Calculations on neutral indium on the platinum site (InPt) in Mg₃RhPt₂In₃ in P31m (54 atoms per supercell) with DFT-r2SCAN yield a D(E) averaged from about 0.4 eV below to about 0.4 eV above EF of 0.381 states/eV per atom. Calculations on a substitutional titanium impurity at the tantalum site (TiTa) (site 2 of 2) in HfTaNbC₃ in P4mm (1 in every 8 substituted) with SCAN+rVV10 yield a D(E) averaged from about 0.4 eV below to about 0.4 eV above EF of 0.285 states/eV per atom. With MACE-MPA-0 (machine-learned potential), we obtain for a neutral barium vacancy (VBa) in BaPtIn₅ in P4/mmm (28-atom supercell, elemental reference states) a formation energy of 1.94 eV. With DFT-r2SCAN, we obtain for the (10-10) surface plane of AuCu₃Sn₄ in P-3m1 (t_film = 7.2 Å) an average distance from each atom to its closest neighbor of 2.575 angstrom, a film thickness t from the outermost nuclear positions of 5.758 angstrom and a minimum interatomic distance of 2.457 angstrom. With HISS, we obtain for the (100) surface plane of Cs₅F₄Cl in C2/m (t_film = 12.5 Å) an electron affinity (EA) of 0.49 eV. With DFT-HSE06, we obtain for CsRb3KNaAs2 in P3m1 a computed band gap of 0.48 eV. Calculations on the (110) surface of HfCoNiIn in F-43m (8.7 Å film) with AM05 (remark: doubtful: it includes the strain energy of another functional's geometry) yield a surface energy γ of 1.92 J/m². With SevenNet-0 (machine-learned potential), we obtain for the (110) surface of Ag2CdSiSe2Te2 in Fmm2 (9.1 Å film) a surface energy γ of 0.26 J/m².